{"formula": "NiRh4CuIn2", "sg": "P4/mmm, tetragonal", "xc": "r2SCAN", "elastic constant C11 [GPa]": 301, "elastic constant C12 [GPa]": 98.4, "elastic constant C13 [GPa]": 168, "elastic constant C33 [GPa]": 230, "elastic constant C44 [GPa]": 102, "elastic constant C66 [GPa]": 33.0}
{"formula": "alpha-VO(HPO4)·2H2O", "xc": "r2SCAN+U+rVV10", "elastic constant C11 [GPa]": 54.4, "elastic constant C12 [GPa]": 18.6, "elastic constant C13 [GPa]": 22.6, "elastic constant C22 [GPa]": 96.5, "elastic constant C23 [GPa]": 31.4, "elastic constant C33 [GPa]": 89.2}
{"formula": "C4H7ONICl", "sg": "P-1", "xc": "r2SCAN+rVV10", "elastic constant C24 [GPa]": 1.8, "elastic constant C25 [GPa]": -2.2, "elastic constant C26 [GPa]": -1.6, "elastic constant C34 [GPa]": 1.3, "elastic constant C35 [GPa]": -3.3, "elastic constant C36 [GPa]": -3.9}
{"formula": "HfZr3", "sg": "Pmm2, orthorhombic", "xc": "r2SCAN", "elastic constant C11 [GPa]": 164, "elastic constant C12 [GPa]": 63.7, "elastic constant C13 [GPa]": 65.8, "elastic constant C22 [GPa]": 177, "elastic constant C23 [GPa]": 63.5, "elastic constant C33 [GPa]": 163}